## MgCdZn2Te4 in Pm, -1.5% biaxial strain in the (001) plane
PBE+D3 results
calculated band gap: 1.27 eV

## Cu3 Ru2 in R-3m, No. 166, under biaxial strain of -0.5% in the (0001) plane
PBE results
calculated band gap: 0.00 eV